DFT results

According to HSE, Ag on In's site in zinc-blende InP [F-43m] (in its lowest form at each charge) has an ε(0/-1) − E_VBM at ΔV/V = -1.5% (hydrostatic) of 0.314 eV, an ε(0/-1) − E_VBM at ΔV/V = +1.5% (hydrostatic) of 0.316 eV, a charge transition level ε(0/-1) relative to the VBM at -2% biaxial strain in the (001) plane, most favorable defect orientation of 0.306 eV, a charge transition level ε(0/-1) relative to the VBM at +2% biaxial strain in the (001) plane, most favorable defect orientation of 0.156 eV, a CTL (0/-1) from the valence band edge at -1% strain, [110] uniaxial loading, most favourable orientation of 0.244 eV and a CTL (0/-1) from the valence band edge at +1% strain, [110] uniaxial loading, most favourable orientation of 0.309 eV. At the HSE level, Au on Zn's site in zinc-blende ZnSe [F-43m] (in its lowest form at each charge) (remark: not checked against measurements) shows an ε(+1/0) − E_VBM at ΔV/V = -1.5% (hydrostatic) of 0.107 eV, an ε(+1/0) − E_VBM at ΔV/V = +1.5% (hydrostatic) of 0.132 eV, a charge transition level ε(+1/0) relative to the VBM at -2% biaxial strain in the (001) plane, most favorable defect orientation of 0.083 eV, a CTL (+1/0) from the valence band edge at -1% strain, [110] uniaxial loading, most favourable orientation of 0.060 eV and a CTL (+1/0) from the valence band edge at +1% strain, [110] uniaxial loading, most favourable orientation of 0.110 eV. According to HSE, C on O's site next to Ga on Hf's site in HfZrO4 [Pc] (an ordered alloy, in its lowest form at each charge) (remark: not checked against measurements) has an ε(+1/-3) − E_VBM at ΔV/V = -1.5% (hydrostatic) of 3.618 eV, an ε(+1/-3) − E_VBM at ΔV/V = +1.5% (hydrostatic) of 3.556 eV, a CTL (+1/-3) referenced to the valence band edge, -2% in-plane biaxial strain on (001) of 3.664 eV, a CTL (+1/-3) referenced to the valence band edge, +2% in-plane biaxial strain on (001) of 3.514 eV, a (+1/-3) charge transition level above the VBM at -1% strain under uniaxial stress along [100] of 3.569 eV and a (+1/-3) charge transition level above the VBM at +1% strain under uniaxial stress along [100] of 3.599 eV. At the HSE level, a pair made of Mg-site Ga and the O vacancy in rock salt magnesia (in its lowest form at each charge) (remark: the supercell may bias an open shell's anisotropy; not checked against measurements) shows an ε(+1/0) − E_VBM at ΔV/V = -1.5% (hydrostatic) of 5.623 eV, an ε(+1/0) − E_VBM at ΔV/V = +1.5% (hydrostatic) of 5.438 eV, a charge transition level ε(+1/0) relative to the VBM at -2% biaxial strain in the (001) plane, most favorable defect orientation of 5.655 eV, a charge transition level ε(+1/0) relative to the VBM at +2% biaxial strain in the (001) plane, most favorable defect orientation of 5.343 eV, a CTL (+1/0) from the valence band edge at -1% strain, [110] uniaxial loading, most favourable orientation of 5.537 eV and a CTL (+1/0) from the valence band edge at +1% strain, [110] uniaxial loading, most favourable orientation of 5.445 eV.